DFT results

Compound & Space group & Functional & Result \\
\hline
monoclinic Fr$_2$Tl$_3$Cl$_5$ & C2/m & r2SCAN+rVV10 & E above hull 52 meV atom⁻¹; crystallographic density D$_x$ 5.58 g cm⁻³; ΔH$_f$ (incl. SOC) -1.531 eV/atom \\
AgPd2(PO4)2 & Fddd & DFT (r2SCAN) & normalized volume derivative of the magnetic moment, (V/M)(dM/dV) -0.01; bulk modulus under hydrostatic loading 87.8 GPa \\